[LAK on r2SCAN geometries] non-crystalline In-Zn oxide of metal composition In:Zn = 5:1, O atom (bonded to 2 In and 1 Zn; 3.96 Å from the defect) at an O vacancy holding two H (charge 0; as two H on metals; the missing O was bonded to 3 In; nearest metals In at 1.8 Å, In at 2.3 Å, In at 2.4 Å, In at 3.1 Å and In at 3.3 Å) (remark: such values missed their lab check; a learned potential made the glass): electric quadrupole coupling constant C_Q of the O-17 nucleus = -3.34 MHz
[HSE06] Ga vacancy near the GaN(0001)/Al₂SiO₅ interface, at a depth of 3.5 Å in GaN, measured from interface 1 between its Ga face (0001) and Al₂SiO₅ (remark: one site in one model; the defect moves or rebonds away from this site; includes a wider rearrangement of the stack; this method missed its lab check): (+3/+2) charge transition level above the VBM of GaN = 1.59 eV, (+2/-1) charge transition level above the VBM of GaN = 2.05 eV, (+2/-2) charge transition level above the VBM of GaN = 2.00 eV